Computed values

formula  space group  system  functional  result
monoclinic NbLiO3  P21/c  -1.5% uniaxial strain along [100]  PBEsol  longest Li bond length in the first coordination shell 2.240 Å; mean transverse normal strain 0.349 %
Li7Pb2  Cmmm  +0.75% uniaxial strain along [100]  r2SCAN  longest Li bond length in the first coordination shell 3.510 Å
RbLiTa2O6  Amm2  -2% biaxial strain in the (001) plane  PBE  longest Li bond length in the first coordination shell 1.927 Å; perpendicular strain ε⊥ along the (001) normal 1.754 %
orthorhombic CaLiN  Pnma  -1% biaxial strain in the (001) plane  PBEsol  longest Li bond length in the first coordination shell 2.138 Å; perpendicular strain ε⊥ along the (001) normal 0.753 %
monoclinic ordered Na0.5Li0.5C  C2/c  -0.75% biaxial strain in the (001) plane  PBE  longest Li bond length in the first coordination shell 2.406 Å; perpendicular strain ε⊥ along the (001) normal 0.717 %
orthorhombic InLiSeTe  I212121  +0.75% biaxial strain in the (001) plane  PBE  longest Li bond length in the first coordination shell 2.782 Å; perpendicular strain ε⊥ along the (001) normal -0.871 %
triclinic NbLi4KO5  P-1  -1.5% biaxial strain in the (001) plane  PBEsol  longest Li bond length in the first coordination shell 2.146 Å; perpendicular strain ε⊥ along the (001) normal 1.079 %
orthorhombic Sn2Ag3Li3  Pmm2  -3% biaxial strain in the (001) plane  PBE  longest Li bond length in the first coordination shell 3.061 Å; perpendicular strain ε⊥ along the (001) normal 2.866 %
orthorhombic Sr2LiGe3  Pnnm  -2% uniaxial strain along [010]  PBEsol  longest Li bond length in the first coordination shell 2.890 Å; mean transverse normal strain 0.368 %
orthorhombic LiH2OCl  Cmcm  +0.75% biaxial strain in the (100) plane  PBE  longest Li bond length in the first coordination shell 2.075 Å; perpendicular strain ε⊥ along the (100) normal -0.463 %
orthorhombic Li5PS4Cl2  Amm2  -1.5% uniaxial strain along [010]  r2SCAN  longest Li bond length in the first coordination shell 2.705 Å
orthorhombic Cu2Li2NCl  Immm  +0.5% biaxial strain in the (010) plane  PBEsol  longest Li bond length in the first coordination shell 2.006 Å; perpendicular strain ε⊥ along the (010) normal -0.285 %
monoclinic LiSb3O8  P21/c  at 9 GPa  PBEsol  longest Li bond length in the first coordination shell 2.058 Å; volume change -5.476 %
monoclinic NbTaLi2O6  C2  +1.5% uniaxial strain along [010]  PBE  longest Li bond length in the first coordination shell 2.068 Å; mean transverse normal strain -0.113 %
monoclinic ordered Rb0.5Li0.5F  C2/c  +1% uniaxial strain along [100]  PBEsol  longest Li bond length in the first coordination shell 1.880 Å; mean transverse normal strain -0.264 %
monoclinic TaScLi2S4  P2/m  -3% uniaxial strain along [010]  PBE  longest Li bond length in the first coordination shell 2.652 Å; mean transverse normal strain 0.631 %